r²SCAN predicts that HfZrNb4 (#216) (remark: metallic, and in good metals electrons carry most of the heat) has a B/G of 5.46, a longitudinal speed of sound of 4.52 km/s, a transverse acoustic velocity of 1.73 km/s, a mean acoustic wave velocity of 1.96 km/s, a ΘD of 216 K and a κ_min of 0.60 W m-1 K-1.

r2SCAN+rVV10 predicts that C3H4Cl2CuN2S (P21/c) has a B/G of 2.20, a longitudinal speed of sound of 3.71 km/s, a transverse acoustic velocity of 1.97 km/s, a mean acoustic wave velocity of 2.20 km/s, a ΘD of 283 K and a κ_min of 0.79 W m-1 K-1.